Ag(111) (clean surface), O atom (in ClMoO2; bonded to Mo) of the adsorbed product of the step MoO2Cl2 → MoO2Cl* + Cl*, surface coverage 0.87 nm⁻² / PBEsol ΔSCF on r2SCAN+rVV10 geometries (remark: not checked against measurements; the product may have lower forms) / O 1s binding energy shift relative to O bonded to Mo in gas-phase MoO2Cl2 (work function of the adsorbate-free surface added) -3.74 eV
normal spinel magnesium aluminate, Pd replacing Al / hybrid DFT (HSE06) (remark: less sure for a partly filled d or f shell; the host's gap may be too narrow) / transition level ε(1+/0) measured from the VBM 2.99 eV / transition level ε(1+/0) measured down from the CBM 4.20 eV / transition level ε(0/1−) measured from the VBM 3.76 eV / transition level ε(0/1−) measured down from the CBM 3.43 eV / transition level ε(1−/2−) measured from the VBM 5.57 eV / transition level ε(1−/2−) measured down from the CBM 1.62 eV
SiHCl3 adsorbed on (111)-oriented, Ni/Si-terminated NiSi after predeposition of 7.8 Ni atoms per nm², periodic surface cell of 1.16 square nanometres / rev-vdW-DF2 (remark: this method missed its lab check on clean surfaces; an adsorbed state may be short-lived; it may split as it lands; it binds differently on the clean surface) / coverage-induced change in adsorption energy from the clean surface (positive if weaker) -1.19 eV
parallel bilayer of GaSe-type AlS on GaS in AbbA CaaC stacking, registry given bottom first, anions in caps, strained to a shared lattice constant a / r2SCAN+rVV10 (remark: not checked against measurements) / total energy relative to the AbbA BccB-stacked bilayer -0.03 meV per unit cell / interlayer gap Δz between the interfacial atomic planes 3.228 Å / electrostatic potential step Δφ across the slab (vacuum above minus below) 25.9 mV / wavenumber of the rigid-layer shear mode 17.9 1/cm / interlayer breathing mode frequency in the rigid-layer approximation 34.2 1/cm / sheet density of electrons donated by the lower layer to the upper layer -0.92 ×10¹² cm⁻²
one antimony atom incorporated on the titanium sublattice of TiSi at 5.1 Å below the Si/Ti-terminated (210) face, b shortest, a longest axis (b < c < a) / rev-vdW-DF2 / height of Sb relative to the top atomic plane of the clean surface -5.20 Å / Sb offset from the lattice site 0.31 Å / Sb–Si NN distance 2.53 Å / Sb–Ti NN distance 2.99 Å / atoms-in-molecules (AIM) charge of antimony 0.04 e / maximum relaxation distance of any host atom 0.27 Å
reaction ScCp2Cl* → ScCp2* + Cl* on Al/Sc-terminated Al3Sc(111) precovered with 2.5 (Cp) per nm², periodic surface cell of 2.03 square nanometres / harmonic transition-state theory on RPBE//rev-vdW-DF2 (remark: an adsorbed state may be short-lived; the surface itself rearranges; may be too fast, as any rise to the separated fragments isn't counted) / log10 of the forward rate constant in s⁻¹ at 200 °C -1.6 / log10 of the forward rate constant in s⁻¹ at 300 °C 0.8 / log10 of the forward rate constant in s⁻¹ at 400 °C 2.4
pristine bixbyite Y2O3(111) surface, ligand transfer O* + PCl3 → O-PCl2* + Cl*, which hands Cl to a top Y atom (originally bonded to 5 O), in-plane supercell area: 1.94 nm2 / ωB97M-V//r2SCAN+rVV10 (remark: not checked against measurements) / E_ads before reaction (negative = bound) -0.94 eV
unmodified platinum (111), ordered monolayer of the alcohol C18H38O (R-OH → RO* + ½ H2, R = octadecyl) / rev-vdW-DF2 (remark: not checked against measurements; a small difference, which magnifies errors) / reaction energy ΔE_r per molecule inserted into the monolayer (from 3.75 to 4.28 molecules/nm², negative if downhill) -0.4 eV / reaction energy ΔE_r per molecule inserted into the monolayer (from 4.28 to 5.00 molecules/nm², negative if downhill) -0.8 eV